Simulation summary

| compound | system | theory | remark | algebraically smallest eigenvalue of Pij, the elastic dipole tensor, in the -1 charge state with EF at the valence-band edge (positive if the crystal expands) [eV] | intermediate principal value of the elastic dipole tensor (positive = expansive) for charge state -1, Fermi level at the VBM [eV] | largest principal value of the elastic dipole tensor in charge state -1 with the Fermi level at the VBM (positive for lattice expansion) [eV] |
|---|---|---|---|---|---|---|
| corundum (alumina) | Y substituting for Al neighboring Hf substituting for Al, lowest-energy configuration for each charge state | HSE06 | not checked against measurements | 36.1 | 45.9 | 57.5 |